Simulation summary

At the MACE-MPA-0 (machine-learned potential) level, orthorhombic VIrCoNi (Pmmm) (remark: without LO-TO splitting) shows an ω_max(Γ) of 251 cm⁻¹. According to MACE-MPA-0 (machine-learned potential), hexagonal Hf4InC2As (P-6m2) (remark: without LO-TO splitting) has an ω_max(Γ) of 437 cm⁻¹.